Q: What does DFT-HSE06 give for Cr₂MoSi₆ in #21?
A: The electronic permittivity is 23.7, the refractive index is 4.87, the birefringence is 0.504, the reflectance below the gap is 0.434 and the electronic polarisability is 23.2 Å³ per formula unit.

Task: estimate the DFT-HSE06 result for SrZr3O4F6 in Fm-3m.
Answer: electronic permittivity 3.28, refractive index 1.81, birefringence 0.000, reflectance below the gap 0.083 and electronic polarisability 16.8 Å³ per formula unit

Q: What does DFT-HSE06 give for TiKCs₂F₆ in #71?
A: The electronic permittivity is 2.20, the refractive index is 1.48, the birefringence is 0.003, the reflectance below the gap is 0.038 and the electronic polarisability is 12.9 Å³ per formula unit.

Task: estimate the DFT-r2SCAN result for MgCaSi₂P₄ in #82.
Answer: electronic permittivity 8.50, ionic permittivity 5.70, refractive index 2.92, birefringence 0.082, reflectance below the gap 0.239 and electronic polarisability 29.0 Å³ per formula unit